Calculated properties

Crystal  Space group  Case  Method  Remark  Result
PdPtCu2  P4/mmm, no. 123  -  PBEsol  doubtful: the average over energy may be far from the value at the Fermi level itself, and can even change the other way  density of states N(E) averaged over approximately EF ± 0.4 eV 1.153 states/eV per atom
FrBe2BO3F2  R32  neutral Fr vacancy, 36-atom cell  r2SCAN  -  computed max. energy gap near EF 6.712 eV; computed HOMO-LUMO energy gap ΔEHL 0.000 eV